First-principles data

* CrRaF4 (I4/mcm, tetragonal): r2SCAN+U shortest Cr–F bond length 1.96 angstrom, shortest Ra–F bond length 2.75 angstrom
* Ru5MnHf6 (Immm, orthorhombic): r2SCAN meta-GGA shortest Hf–Mn bond length 2.75 angstrom, shortest Hf–Ru bond length 2.77 angstrom